Compound, System, Method, Remark, Result
amorphous SiO2 surface at a coverage of 4.1 OH per nm², "C atom (bonded to H, C and N; one of 2 alike) of intact adsorbed 1,3-dimethylimidazol-2-ylidene, adsorbate coverage of 0.69 per nm²", PBEsol ΔSCF on r2SCAN+rVV10 geometries, "its lab check passed, but had no case like this; one small patch, and a learned potential made the glass; the surface is metastable, as it has a lower form; at best metastable, as a reacted form is lower", "EB(C 1s) (adsorbate-free surface E_vac = 0, calibrated to one experimental line) 292.10 eV"
bare (0001) β-Si3N4, "C atom (in C2H3O; bonded to 3 H and C) of reacted acetic acid (split into C2H3O (on N and Si) and OH (on Si)), adsorbate coverage of 0.67 per nm²", HSE06 ΔSCF on r2SCAN+rVV10 geometries, "its lab check passed, but had no case like this; the surface is metastable, as it has a lower form; other products may be lower", "EB(C 1s) (adsorbate-free surface E_vac = 0, calibrated to one experimental line) 291.29 eV"
pristine Ru(0001), "C atom (bonded to H and 2 C) of intact adsorbed pyridine, adsorbate coverage of 0.99 per nm²", r2SCAN ΔSCF on r2SCAN+rVV10 geometries, "its lab check passed, but had no case like this", C 1s core-electron binding energy (CEBE) from EF on a scale anchored to one measured line 284.54 eV
bare (0001) surface of α-Al2O3, "C atom (in C5HF6O2; bonded to H and 2 C) of reacted hexafluoroacetylacetone (enol) (split into C5HF6O2 (on Al) and H (on O)), adsorbate coverage of 0.73 per nm²", r2SCAN ΔSCF on r2SCAN+rVV10 geometries, "its lab check passed, but had no case like this; other products may be lower; less sure, as electrons probably drifted into a level that the hole pulls down", "EB(C 1s) (adsorbate-free surface E_vac = 0, calibrated to one experimental line) 290.88 eV"
pristine W(110), "C atom (in C6H17N3Si; bonded to 2 H and N, and to 3 W of the surface) of reacted SiH(NMe2)3 (split into C6H18N3Si (on W) and H (on W)), adsorbate coverage of 0.88 per nm²", r2SCAN ΔSCF on r2SCAN+rVV10 geometries, "its lab check passed, but had no case like this; other products may be lower", C 1s core-electron binding energy (CEBE) from EF on a scale anchored to one measured line 285.41 eV
"Si(111) with a full monolayer of H, one bound to each top Si atom", "C atom (in C9H24HfN3; bonded to 2 H, N and C; one of 3 alike) of the adsorbed product of the step Si-H* + Hf(NEtMe)4 → Si-Hf(NEtMe)3* + HNEtMe, adsorbate coverage of 0.87 per nm²", HSE06 ΔSCF on r2SCAN+rVV10 geometries, "its lab check passed, but had no case like this; the product may have lower forms", "EB(C 1s) (adsorbate-free surface E_vac = 0, calibrated to one experimental line) 290.89 eV"
"Mo(110), with half a layer of O in threefold hollows (2×1)", "C atom (in C2H6N; bonded to 3 H and N; one of 2 alike) of the adsorbed product of the step SiMe3(NMe2) → SiMe3* + NMe2*, coverage 0.89 per nm²", r2SCAN ΔSCF on r2SCAN+rVV10 geometries, "its lab check passed, but had no case like this; the product may have lower forms", C 1s core-electron binding energy (CEBE) from EF on a scale anchored to one measured line 285.15 eV
"ZrO2(-111) (monoclinic, clean surface)", "C atom (bonded to 2 O and C, and to O of the surface) of intact adsorbed acetic acid, adsorbate coverage of 0.75 per nm²", HSE06 ΔSCF on r2SCAN+rVV10 geometries, "its lab check passed, but had no case like this; at best metastable, as a reacted form is lower", "EB(C 1s) (adsorbate-free surface E_vac = 0, calibrated to one experimental line) 294.65 eV"